Simulation summary

[r2SCAN] trigonal Sn₃Pb₂Si₃ (space group P3m1, trigonal), 4 GPa: volume strain εV = -6.699 %
[AM05] rhombohedral RuCo₃GeSi₃ (space group R3, rhombohedral), (0001) plane strained biaxially by -3%, remaining dimensions unchanged (remark: doubtful: the smearing may have much effect on the result): net magnetic moment μ = 0.00 μB/atom
[HISS] trigonal Na₂IrF₆ (disodium hexafluoroiridate) (space group P3̄1m, trigonal): calculated band gap Eg = 3.28 eV
[r2SCAN] monoclinic Y₆As₂SbBi₃ (space group C2/m, monoclinic), uniaxial strain ∥ [100]: -3%: mean atomic volume = 28.3 Å3/atom
[HSE06] monoclinic Ga₃Al₂N₃P₂ (space group Cm, monoclinic): calculated band gap Eg = 1.07 eV
[SCAN] Ti2Ir2In (space group P4/mbm): DOS near EF (about ±0.2 eV) = 0.627 states/eV per atom
[PBEsol] InScN2 (space group P-3m1): crystal density = 5.597 g cm⁻³, mean NN distance = 2.151 Å, a = 3.725 Å, lattice constant c = 9.272 Å, mean distance d_avg of the 5 nearest atoms from the Sc site = 2.189 Å
[r2SCAN] trigonal AuIn₂SnBi (space group P3m1, trigonal), ε_biax = +1.5% in the (0001) plane: mean atomic volume = 27.7 Å3/atom